Calculated properties

With DFT (PBEsol), we obtain for WTa2Al in P4_2/mmc (remark: doubtful: the cell is unstable against strain in DFT) an elastic constant C11 of 364.7 GPa, an elastic constant C12 of 130.2 GPa, an elastic constant C13 of 135.7 GPa, an elastic constant C33 of 388.1 GPa and an elastic constant C44 of 56.97 GPa.
With DFT (PBEsol), we obtain for RbAgCl2 in P4/nmm (remark: doubtful: the cell is unstable against strain in DFT) an elastic constant C11 of 16.30 GPa, an elastic constant C12 of 33.15 GPa, an elastic constant C13 of 12.06 GPa, an elastic constant C33 of 38.80 GPa and an elastic constant C44 of 3.79 GPa.
With EAM (force field), we obtain for TiAgAl2 in Fm-3m an elastic constant C11 of 77.74 GPa, an elastic constant C12 of 81.79 GPa and an elastic constant C44 of 43.68 GPa.
With DFT-LDA, we obtain for calcium selenogallate in P-42m an elastic constant C11 of 51.71 GPa, an elastic constant C12 of 48.41 GPa, an elastic constant C13 of 25.92 GPa, an elastic constant C33 of 52.45 GPa and an elastic constant C44 of -4.83 GPa.
With MACE-MPA-0+D3(BJ) (machine-learned potential), we obtain for RbAgBr2 in P4/nmm (remark: doubtful: the cell is unstable against strain in DFT) an elastic constant C11 of 9.77 GPa, an elastic constant C12 of 29.18 GPa, an elastic constant C13 of 9.61 GPa, an elastic constant C33 of 34.70 GPa and an elastic constant C44 of 2.37 GPa.
Calculations on ordered Mg1.5Zn0.5SnO4 in P-3m1 with rigid-ion Morse (force field) (remark: doubtful: the cell is unstable against strain in DFT) yield an elastic constant C11 of 79.73 GPa, an elastic constant C12 of 143.2 GPa, an elastic constant C13 of 57.91 GPa, an elastic constant C33 of 264.9 GPa and an elastic constant C44 of -49.06 GPa.
Calculations on Ba3NAs in P6_3/mmc with HISS (remark: doubtful: the cell is unstable against strain in DFT) yield an elastic constant C11 of 69.02 GPa, an elastic constant C12 of 15.75 GPa, an elastic constant C13 of 9.17 GPa, an elastic constant C33 of 85.81 GPa and an elastic constant C44 of -10.25 GPa.
With DFT (PBEsol), we obtain for Fe2RuCd3 in P4/mmm (remark: doubtful: the cell is unstable against strain in DFT) an elastic constant C11 of 114.5 GPa, an elastic constant C12 of 145.8 GPa, an elastic constant C13 of 118.5 GPa, an elastic constant C33 of 196.0 GPa and an elastic constant C44 of 83.86 GPa.